Calculated properties

crystal & system & method & remark & thermodynamic charge-state transition energy (+1/-1) from the valence band top of In0.5Ga0.5As [eV] \\
\hline
an As vacancy with added S near the interface of Al2O3 on As-terminated In0.5Ga0.5As(001) & 1.1 Å into the In0.5Ga0.5As from interface 1, the upper As-terminated (001) face of In0.5Ga0.5As against Al2O3 & HISS & one site in one model; one charge is only metastable; includes a wider rearrangement of the stack; its depth differs with its charge; the same calculation in HSE06 missed its lab check & 1.28 \\